TPSS run on Pb3CdS2Se2 (R-3m) finished: mean electron mass = 0.23 electron masses
hybrid DFT (HSE06) run on yttrium indium nitride (Y5InN6) (P2/m, #10), (010) plane strained biaxially by +1.6% finished: lowest optical phonon at the zone centre (negative if imaginary) = 70.81 cm⁻¹
DFT (r2SCAN) run on magnesium zinc oxide (MgZn3O4) (R-3m, #166) finished: energy of formation = -1.93 eV per atom
hybrid DFT (HSE06) run on Ru3Pt (Pm-3m), on the lattice of Fe3Pt finished: density of states within about 0.2 eV of the Fermi level = 0.731 states/eV per atom, mean Fermi velocity = 7.635 10⁵ m/s
DFT (PBEsol) run on lanthanum indium oxide (La3InO) (P4/mmm, #123) finished: resistivity at 300 K = 35.9 μΩ cm
BEEF-vdW run on hafnium zirconium zinc nitride (HfZr3Zn2N2) (Cm, #8) finished: density of states within about 0.4 eV of the Fermi level = 0.466 states/eV per atom
DFT (r2SCAN) run on C6MgN6O6Sr2 (R-3, #148) finished: lowest optical phonon at the zone centre (negative if imaginary) = 107.1 cm⁻¹
BEEF-vdW run on AlBa2GaPb2Zn4 (Amm2, #38) finished: volume = 26.4 Å³ per atom
DFT (PBEsol) run on S3SeTe3Zn7 (R3m, #160) (remark: doubtful: the gap is so narrow that the bands may be inverted) finished: mean electron mass = 0.10 electron masses
DFT (PBEsol) run on La2STe (R-3m, #166) (remark: without LO-TO splitting) finished: top optical phonon = 274 cm⁻¹
hybrid DFT (HSE06) run on calcium thallium bromide (CaTl2Br4) (C2/m, #12) finished: calculated band gap = 4.03 eV
hybrid DFT (HSE06) run on magnesium cadmium zinc oxide (Mg2CdZnO4) (P-4m2, #115) finished: calculated band gap = 2.91 eV